First-principles data

Q: What does r²SCAN-L give for CdSnSTe [R3m] (remark: doubtful: it includes the strain energy of another functional's geometry)?
A: The energy relative to the P21/m ordering is -0.116 meV/atom.

Q: What does r²SCAN+D3(BJ) give for SbSeCl [Cm] (remark: doubtful: it includes the strain energy of another functional's geometry)?
A: The energy relative to the P21/m ordering is -1.482 meV/atom.

Task: estimate the DFT (r2SCAN) result for ordered Sc0.75Al0.25N [Cmmm].
Answer: energy relative to the P21/m ordering 18.60 meV/atom

Task: estimate the PET-OMat-S+D3(BJ) (machine-learned potential) result for AgAuS [P1] (P1 chemical order, 62% hetero-pairs) (remark: doubtful: the cells may differ in a second way, such as a distortion that only some of them made, so their differences needn't come from the stated change).
Answer: energy relative to the P21/m ordering -17.53 meV/atom

Task: estimate the hybrid DFT (HSE06) result for ScBiS3 [P-1] (P-1 chemical order, 58% hetero-pairs) (remark: doubtful: it includes the strain energy of another functional's geometry).
Answer: energy relative to the P21/m ordering 29.58 meV/atom

Task: estimate the vdW-DF-cx result for TeAsI [Pm] (Pm order with 67% unlike pairs) (remark: doubtful: it includes the strain energy of another functional's geometry).
Answer: energy relative to the P21/m ordering 148.8 meV/atom